Computed values

amorphous InGaZnO4 (cooled at 270 K/ps), O atom (bonded to 1 In, 1 Ga and 1 Zn; 3.43 Å from the defect) at interstitial H (charge -1; as a hydroxyl; nearest metals Zn at 2.1 Å, Ga at 2.3 Å, Ga at 2.5 Å, In at 2.9 Å and In at 3.2 Å); DFT (r2SCAN) (remark: such values missed their lab check; a learned potential made the glass; metals trap two of the electrons, and in HSE06 such forms are almost never as stable as charge +1; includes a lasting rearrangement of the glass); quadrupole coupling C_Q of ¹⁷O 6.26 MHz; field-gradient asymmetry η 0.42